Simulation summary

SiO2/4H-SiC (polar faces), C atom (bonded to 1 C at 1.47 Å and 3 Si at 1.83 to 1.92 Å; bonded to the added C; 3.4 Å into the 4H-SiC from the interface at the C face (000-1) of 4H-SiC) at interstitial C (charge -1; spin moment 1 μB; 2.2 Å into the 4H-SiC from the interface at the C face (000-1) of 4H-SiC) in a stack; HSE06 ΔSCF (remark: atoms' shifts narrowly missed their lab check; one small model of the interface; the mean of any spin-split line); defect-induced shift in the C 1s binding energy of the same atom: -0.48 eV
Ru(0001) with a quarter monolayer of atomic oxygen adsorbed at hcp hollows in a (2×2) arrangement, C atom (bonded to 3 H and S) of intact adsorbed MeSH, surface coverage 0.99 nm⁻²; RPBE ΔSCF on r²SCAN+rVV10 geometries (remark: not checked against measurements); core-level C 1s binding-energy shift (relative to C bonded to 3 H and S in gaseous MeSH, after adding the adsorbate-free surface's work function): -1.68 eV
Si(100)-(2×1) with two H atoms per dimer, one at each end, C atom (in C4H9O; bonded to 2 H, O and C) of reacted butanal (turned into C4H9O (with H from the slab, on Si)), surface coverage 0.85 nm⁻²; r²SCAN ΔSCF on r²SCAN+rVV10 geometries (remark: not checked against measurements; other products may be lower); core-level C 1s binding-energy shift (relative to C bonded to H, O and C in gaseous butanal): -2.94 eV; initial-state part of the C 1s shift (relative to C bonded to H, O and C in gaseous butanal): -0.78 eV; final-state (screening) part of the C 1s shift (relative to C bonded to H, O and C in gaseous butanal): -2.16 eV
p(2×1)-O/Mo(110) (0.5 ML, threefold hollow), C atom (bonded to 3 H and C; one of 2 alike) of intact adsorbed 3-hexyne, surface coverage 0.89 nm⁻²; r²SCAN ΔSCF on r²SCAN+rVV10 geometries (remark: not checked against measurements; a bond of the surface opens); core-level C 1s binding-energy shift (relative to C bonded to 3 H and C in gaseous hexyne, after adding the adsorbate-free surface's work function): -1.12 eV; initial-state part of the C 1s shift (relative to C bonded to 3 H and C in gaseous hexyne, after adding the adsorbate-free surface's work function): 0.62 eV; final-state (screening) part of the C 1s shift (relative to C bonded to 3 H and C in gaseous hexyne, after adding the adsorbate-free surface's work function): -1.74 eV
hydroxyl-covered monoclinic HfO2(-111) with OH densities of 2.3 nm⁻² (terminal) and 2.3 nm⁻² (bridging), C atom (in C5H5Hf; bonded to H, 2 C and Hf; one of 5 alike) of the adsorbed product of the step O-H* + (O)2Hf(C5H5)(NMe2)* → (O)3Hf(C5H5)* + HNMe2 (earlier: HfCp(NMe2)3 binds at O-H and loses NMe2 as HNMe2, then the grafted group loses NMe2 as HNMe2 to another O-H), surface coverage 0.76 nm⁻²; HSE06 ΔSCF on r²SCAN+rVV10 geometries (remark: not checked against measurements; the product may have lower forms); carbon 1s core-electron binding energy shift (ΔCEBE) relative to C bonded to H, 2 C and Hf in tris(dimethylamino)cyclopentadienyl hafnium vapor: 0.23 eV
am-SiO2 with a surface F concentration of 4.1 at./nm², C atom (in C3H6O; bonded to 3 H and C; C-C 1.51 Å) of reacted acetone (inserted into a surface Si-O bond), surface coverage 0.69 nm⁻²; r²SCAN ΔSCF on r²SCAN+rVV10 geometries (remark: not checked against measurements; one small patch, and a learned potential made the glass; the surface is metastable, as it has a lower form; other products may be lower); core-level C 1s binding-energy shift (relative to C bonded to 3 H and C in gaseous acetone): -0.68 eV; initial-state part of the C 1s shift (relative to C bonded to 3 H and C in gaseous acetone): 0.18 eV; final-state (screening) part of the C 1s shift (relative to C bonded to 3 H and C in gaseous acetone): -0.86 eV
AlN(0001) with its top Al layer fully capped by NH2 and NH3 in a 3:1 ratio, C atom (bonded to 3 H and Al; one of 2 alike) of intact adsorbed AlMe2(OiPr), surface coverage 1.00 nm⁻²; HSE06 ΔSCF on r²SCAN+rVV10 geometries (remark: not checked against measurements; the slab has an unscreened polarization field); ΔBE(C 1s) vs. C bonded to 3 H and Al in AlMe2(OiPr)(g): -2.40 eV
bare NiAl(110) surface, C atom (bonded to H, O and 2 C) of intact adsorbed AlMe2(OiPr), surface coverage 1.08 nm⁻²; PBEsol ΔSCF on r²SCAN+rVV10 geometries (remark: not checked against measurements); core-level C 1s binding-energy shift (relative to C bonded to H, O and 2 C in gaseous AlMe2(OiPr), after adding the adsorbate-free surface's work function): -1.01 eV
hydroxylated α-Al2O3(0001), with 15.3 bridging OH per nm², C atom (bonded to 3 H and O; one of 4 alike) of intact adsorbed Sn(OMe)4, coverage 0.73 per nm²; HSE06 ΔSCF on r²SCAN+rVV10 geometries (remark: not checked against measurements); core-level C 1s binding-energy shift (relative to C bonded to 3 H and O in gaseous Sn(OMe)4): -1.54 eV
bare (111)-oriented rhodium surface, C atom (in C6H18N3Si; bonded to 3 H and N; C-N 1.45 Å) of reacted SiH(NMe2)3 (split into C6H18N3Si (on Rh) and H (on Rh)), surface coverage 1.01 nm⁻²; RPBE ΔSCF on r²SCAN+rVV10 geometries (remark: not checked against measurements; other products may be lower; the hole is probably overscreened in this small cell); work-function-corrected C 1s BE shift (adsorbate-free surface Φ added) relative to C coordinated to 3 H and one N in tris(dimethylamino)silane (TDMAS) vapor: -0.61 eV
NH2/NH-terminated β-Si3N4(0001) with 6.0 NH2 nm⁻² and 6.0 NH nm⁻², C atom (in C3H9AlNO; bonded to H, O and 2 C) of the adsorbed product of the step N-AlMe(OiPr)* + NH3 → N-Al(NH2)(OiPr)* + CH4 (earlier: AlMe2(OiPr) monomer binds at N-H and loses Me as CH4), surface coverage 0.67 nm⁻²; r²SCAN ΔSCF on r²SCAN+rVV10 geometries (remark: not checked against measurements; the product may have lower forms); C 1s XPS chemical shift vs. C bonded to H, O and 2 C in gaseous dimethylaluminium isopropoxide: -1.51 eV; initial-state part of the C 1s shift (relative to C bonded to H, O and 2 C in gaseous AlMe2(OiPr)): -0.48 eV; final-state (screening) part of the C 1s shift (relative to C bonded to H, O and 2 C in gaseous AlMe2(OiPr)): -1.03 eV
4H-SiC, Mo at the Si position, 4H polytype, charge +2, on the Si site with 4 C at 1.89 to 1.90 Å, atom: C with 3 Si at 1.93 to 1.94 Å and 1 Mo at 1.94 Å, 1.9 Å from the defect; r²SCAN ΔSCF (remark: such values missed their lab check); ΔEB(C 1s) relative to the same site in the perfect lattice: 1.27 eV; C 1s BE shift referenced to the mean over C sites in the pristine host: 1.25 eV; initial-state C 1s binding-energy shift with respect to the corresponding site in the pristine crystal: 1.68 eV; final-state relaxation contribution to the C 1s BE shift from the perfect-lattice value at the same site: -0.41 eV